Simulation summary

| Crystal | Space group | System | Functional | Remark | Peak relaxation-time-normalized power factor at 300 K [×10¹⁰ W/(m K² s)] | Peak relaxation-time-normalized power factor at 600 K [×10¹⁰ W/(m K² s)] | Peak relaxation-time-normalized power factor at 900 K [×10¹⁰ W/(m K² s)] |
|---|---|---|---|---|---|---|---|
| V2AgTlO6 | C2/c | electrons as charge carriers | r2SCAN + SOC | The electrons are so heavy that they may hop rather than move in bands, which the calculation assumes | 7.9 | 9.1 | 9.6 |